First-principles data

compound; symmetry; case; functional; remark; electron band mass [m_e]
Mo1 O9 Te1 W1; #10; -; revTPSS; doubtful: the gap is so narrow that the bands may be inverted; 0.21
Ge1 Hf1 O8 Si2; #119; -; LDA; -; 0.36
Pt1 S6 Sn2; #164; -; LDA; -; 0.40
ringwoodite (Mg₂SiO₄); -; -2.4% [110] uniaxial strain; PBEsol; -; 0.39
wurtz-stannite MgCu₂SiSe₄; -; -1.5% [100] uniaxial strain; PBEsol; -; 0.12
Ge3 N4; #220; 15 GPa; PBEsol; -; 0.25
ordered Hf₀.₇₅Ti₀.₂₅Se₂; -; sheet, uniaxially strained in-plane by -0.5%, normal to a shortest lattice vector; PBE; doubtful: the gap is so narrow that the bands may be inverted; 0.39
ordered Ba₀.₅Ca₀.₅TiO₃; #99; -; PBEsol; doubtful; 0.59